First-principles data

Sc2MnRh5B2 [P4/mbm], (110) surface plane, terminated by 2 Mn, with ScRh2 beneath | DFT (r2SCAN) | work function φ: 3.61 eV
CaPd3P [Aea2], (011) surface plane, Pd-terminated, with 2 Pd, Pd and PdP beneath | DFT (r2SCAN) | work function φ: 4.40 eV
L21 Pd2TiAl, (100) surface plane, TiAl-terminated, with 2 Pd beneath | DFT (r2SCAN) | work function φ: 3.92 eV
Hf6PtAl2 [P-62m], (11-20) surface plane, terminated by 2 Hf, with Hf beneath | DFT (r2SCAN) | work function φ: 3.68 eV
Sc2Fe [I4/mmm], (001) surface plane, Sc-terminated, with Fe beneath | DFT (r2SCAN) | work function φ: 3.26 eV
Zr3PdPt2In2Ga [Amm2], (010) surface, ending in ZrPdGa over In | DFT (r2SCAN) | work function φ: 4.10 eV
La2ZnAl [P4/mmm], (100) surface, ending in ZnAl over 2 La | DFT (r2SCAN) | work function φ: 4.19 eV
Fe3S [I-4], (100) surface plane, Fe-terminated, with S, Fe, Fe and Fe beneath | DFT (r2SCAN) | work function φ: 4.15 eV
Mg23Al30 [R-3], (10-11) surface, ending in Mg over Mg and Mg2Al | DFT (r2SCAN) | work function φ: 3.52 eV
Nb4GaC3 [P63/mmc], (10-11) surface, ending in Nb over C (out of NbC), Ga (out of NbGa), Nb (out of NbGa), Nb, Nb, C, C, NbC, NbGa, C, Nb (out of NbGa) and Nb | DFT (r2SCAN) | work function φ: 3.44 eV
Sc2Mn2GeSiC [Cm], (001) surface plane, Ge-terminated, with Sc beneath | DFT (r2SCAN) | work function φ: 4.37 eV
CoNi4 [R-3m], (01-12) surface plane, Ni-terminated, with Ni and Co beneath | DFT (r2SCAN) | work function φ: 4.73 eV